{"formula": "KVO4H2", "sg": "P2_12_12_1, No. 19", "case": "compare: mixture", "xc": "LDA against the same mixture", "energy in LDA above the mixture of its competing phases [meV per atom]": 25}